Calculated properties

Compound & System & Theory & Remark & Fermi-referenced Ti 2p3/2 XPS binding energy calibrated to a single measured peak [eV] \\
\hline
bare TiN(100) & surface Ti atom (bonded to 5 N, and to N of the adsorbate; 0.2 Å above the adsorbate-free surface's top heavy atom) beside the adsorbed product of the step Hf(NEtMe)4 → Hf(NEtMe)3* + NEtMe*, coverage 0.86 per nm² & PBEsol ΔSCF on r2SCAN+rVV10 geometries & its lab check passed, but had no case like this; its calibration, in a metal, may not carry over; the product may have lower forms & 455.17 \\